First-principles data

NASICON-type sodium zirconium phosphate / r²SCAN+rVV10 / ρ 3.20 g/cc / E_hull (compound itself excluded from the hull) -36 meV/atom / crystal binding energy relative to isolated atoms 6.19 eV/atom [lab value: density = 3.2 g/cm³ (ceramic, X-ray density, XRD Rietveld refinement)]
PbTlLa6 (Fm-3m, No. 225) / r2SCAN meta-GGA / ρ 7.84 g/cc / E_hull (compound itself excluded from the hull) -1 meV/atom / crystal binding energy relative to isolated atoms 3.97 eV/atom / DOS at the Fermi level 1.07 per eV per atom
Nb3C2Se2 (R-3m, No. 166) / optB86b-vdW / ρ 7.04 g/cc / DOS at the Fermi level 0.27 per eV per atom
AlRuFe2 (F-43m, No. 216) / r2SCAN meta-GGA / ρ 7.80 g/cc / E_hull (compound itself excluded from the hull) 101 meV/atom / crystal binding energy relative to isolated atoms 5.06 eV/atom / DOS at the Fermi level 0.58 per eV per atom
HfRb2I6 (P4/mnc, No. 128) / r²SCAN+rVV10 / ρ 4.93 g/cc / E_hull (compound itself excluded from the hull) -49 meV/atom / crystal binding energy relative to isolated atoms 3.28 eV/atom
lithium manganese(III) oxide (I41/amd, No. 141) / r²SCAN+U / ρ 4.38 g/cc / E_hull (compound itself excluded from the hull) 27 meV/atom / DOS at the Fermi level 0.14 per eV per atom [lab value: LiMnO2 (orthorhombic, Pmmn): density = 4.2 g/cm³]
La5Mg (R32) / r2SCAN meta-GGA / ρ 5.72 g/cc / E_hull (compound itself excluded from the hull) 7 meV/atom / DOS at the Fermi level 1.13 per eV per atom
Zr2PCl2 (P63/mmc, No. 194) / r²SCAN+rVV10 / ρ 4.56 g/cc / E_hull (compound itself excluded from the hull) 99 meV/atom / crystal binding energy relative to isolated atoms 5.38 eV/atom / DOS at the Fermi level 0.41 per eV per atom
Pt4Ir5B (R3m, No. 160) / r2SCAN meta-GGA / ρ 20.88 g/cc / E_hull (compound itself excluded from the hull) 72 meV/atom / crystal binding energy relative to isolated atoms 6.48 eV/atom / DOS at the Fermi level 0.73 per eV per atom
MgF2 (I41/amd) / r2SCAN meta-GGA / ρ 2.88 g/cc / E_hull (compound itself excluded from the hull) 41 meV/atom / crystal binding energy relative to isolated atoms 4.95 eV/atom [lab value: MgF2 (P42/mnm): cohesive energy = 5.08 eV per atom; MgF2 (sellaite, P42/mnm): density = 3.18 g/cm³]
ZrIBr (C2/m, No. 12) / r²SCAN+rVV10 / ρ 5.70 g/cc / E_hull (compound itself excluded from the hull) -3 meV/atom / crystal binding energy relative to isolated atoms 4.25 eV/atom
AlLi2Ge (Fm-3m, No. 225) / r2SCAN meta-GGA / ρ 3.12 g/cc / crystal binding energy relative to isolated atoms 2.82 eV/atom / DOS at the Fermi level 0.188 per eV per atom
Ru7Ti5Sb3 (R3m, No. 160) / r2SCAN meta-GGA / ρ 9.20 g/cc / DOS at the Fermi level 0.528 per eV per atom
Rb2V4O11 (P2) / r2SCAN meta-GGA / ρ 3.36 g/cc / crystal binding energy relative to isolated atoms 5.55 eV/atom
zirconyl sulfate (Cmcm, No. 63) / r²SCAN+D4 / ρ 2.95 g/cc
ScLiSe2 (Fd-3m, No. 227) / r²SCAN+rVV10 / ρ 4.30 g/cc / E_hull (compound itself excluded from the hull) -69 meV/atom / crystal binding energy relative to isolated atoms 4.65 eV/atom
AuScO2 (R-3m) / r2SCAN meta-GGA / ρ 8.24 g/cc / E_hull (compound itself excluded from the hull) 13 meV/atom / crystal binding energy relative to isolated atoms 5.71 eV/atom
Ga2PdLu (Cmcm, No. 63) / r2SCAN meta-GGA / ρ 9.91 g/cc / E_hull (compound itself excluded from the hull) -33 meV/atom / crystal binding energy relative to isolated atoms 4.34 eV/atom / DOS at the Fermi level 0.34 per eV per atom
ScNaS2 (Fd-3m, No. 227) / r2SCAN meta-GGA / ρ 2.76 g/cc / E_hull (compound itself excluded from the hull) 14 meV/atom / crystal binding energy relative to isolated atoms 4.76 eV/atom
A15 AuZr3 (Pm-3n, No. 223) / r2SCAN meta-GGA / ρ 9.35 g/cc / E_hull (compound itself excluded from the hull) -37 meV/atom / crystal binding energy relative to isolated atoms 5.50 eV/atom / DOS at the Fermi level 0.92 per eV per atom
Na4H2Cl (R-3m) / r²SCAN+rVV10 / ρ 1.55 g/cc / E_hull (compound itself excluded from the hull) 73 meV/atom / crystal binding energy relative to isolated atoms 2.21 eV/atom / DOS at the Fermi level 0.08 per eV per atom
Ta4PTe4 (P4/mcc, No. 124) / DFT (PBEsol) / ρ 8.08 g/cc / DOS at the Fermi level 0.32 per eV per atom
CsZnSb2 (P21/c) / r2SCAN meta-GGA / ρ 4.88 g/cc / E_hull (compound itself excluded from the hull) 37 meV/atom / crystal binding energy relative to isolated atoms 2.17 eV/atom
silver metaphosphate (P21/c, No. 14), spin-paired calculation / r²SCAN+rVV10 / ρ 4.44 g/cc / crystal binding energy relative to isolated atoms 4.73 eV/atom